Simulation summary

amorphous InGaZnO4, reaction Ga-O + CH3OH → Ga-OCH3 + H-O of one molecule with one Ga-O bond, at one 1.84 Å bond picked for a low product, with the attacked Ga bonded to 4 O, and the leaving O to 2 Ga and 1 Zn at angles of 111° and 123° to the bond / transition-state theory on r²SCAN+rVV10 (remark: not checked against measurements; a learned potential made the glass; other bonds change too; may be several orders of magnitude too high; the search is unsure in glasses with a metal; rough, as the saddle's unstable mode wasn't resolved; no tunnelling or back reaction) / log10 of the rate per bond in s⁻¹ (in equilibrium with the gas at 1 bar, 25 °C): -16.9